C2 Co4 La1 Ni2 Sc1 [No. 139] was studied in DFT-PBEsol, where its V/N equals 11.6 Å³ per atom.
Within PBEsol+SOC, Mn2 Sb1 [No. 129] (remark: not the ground state) is found to have an average DOS within approximately ±0.2 eV of the Fermi level of 0.948 states/eV per atom, a maximum site-projected spin moment of 2.844 μB and a maximum on-site orbital magnetic moment (absolute value) of 0.025 μB. As measured, it has an ordered moment of 2.1 μB (for Mn, site I, neutron diffraction).